Calculated properties

crystal & symmetry & case & functional & remark & γ$_{surf}$ [J/m^2] \\
\hline
Pt$_3$CuAl$_6$ & P3m1 & (11$\bar{2}$0) surface plane, thickness t = 4.2 Å & HSE03 & doubtful: it includes the strain energy of another functional's geometry & 1.47 \\